First-principles data

[r2SCAN+rVV10] HF-adsorbed fluorinated w-ZnO(10-10) (rearranged, with surface F, 3.0 HF/nm²), reaction HF(g) → HF(surface, split or whole), 1.34 nm² surface cell (remark: not checked against measurements; a rebuilt layer, which a real surface needn't reach): mean differential reaction energy over the range from zero to this coverage = -1.36 eV, average ΔE of reaction over the coverage range from 1.5 per nm² to the present coverage = -1.23 eV
[PBE0-D3(BJ)//ωB97X-D3(BJ)] dissociative electron ionisation of an isolated HfF3(NH3) molecule giving neutral HfF2(NH3), F⁺ and 2 outgoing electrons (remark: not checked against measurements; the spin-orbit correction may lower a closed shell slightly too much): 0 K thermochemical threshold energy = 24.13 eV
[HSE06 ΔSCF] Al2O3/Al0.25Ga0.75N(0001) interface, O atom (bonded to 2 Al at 1.70 to 1.73 Å with an angle of 133°; 1.5 Å from the defect's centre; 4.9 Å into the amorphous Al2O3 from the interface at the Ga face (0001) of Al0.25Ga0.75N) at an O vacancy (charge +1; spin moment 1 μB; 4.8 Å into the amorphous Al2O3 from the interface at the Ga face (0001) of Al0.25Ga0.75N) in a stack (remark: atoms' shifts narrowly missed their lab check; one small model of the interface; the glass has partly ordered; the mean of any spin-split line; atoms move off their sites): O 1s chemical shift relative to the same atom in the absence of the defect = 0.72 eV
[HSE06 ΔSCF on r2SCAN+rVV10 geometries] (100)-oriented Si0.5Ge0.5 with a bare surface (tilted dimers, p(2×2) superstructure) (remark: one random arrangement of the alloy): bulk-like Si 2p3/2 binding energy at about 4 Å depth (vacuum-level reference, calibrated using one measured line) = 104.23 eV
[PBEsol] indium-doped wurtzite GaN (16.7% of cation sites), (0001) film, εxx = εyy = -3%, single SQS cell (Ga40In8N48) (remark: the same calculation in r2SCAN+rVV10 missed its lab check): εxx^∞ (x ⊥ c) = 6.04, ion-clamped dielectric constant parallel to c = 6.50
[scalar-relativistic MP2] pair of neutral Co and Hg atoms in vacuum, head-on impact, CM-frame energies, lowest electronic state obtained (remark: not checked against measurements; far from CCSD(T), as second order isn't enough): distance of closest approach at 10 eV = 1.659 Å
[PBEsol] diffusion of the pair of substitutional S and a vacancy on Si sites along the (211) twin boundary in C11b WSi2 (remark: not checked against measurements): migration barrier Em, [1-20] direction = 1.58 eV, migration barrier Em, [21-5] direction = 1.99 eV, excess migration barrier over bulk for the easiest direction = 0.36 eV, migration barrier in the easiest direction minus the bulk's, plus the segregation energy = -0.99 eV
[optB88-vdW//rev-vdW-DF2] atomic O adsorbed on Mo/N-terminated β-Mo2N(001) (remark: the same calculation in rev-vdW-DF2 missed its lab check): formation energy ΔEf with respect to gaseous H2O and H2 = -1.00 eV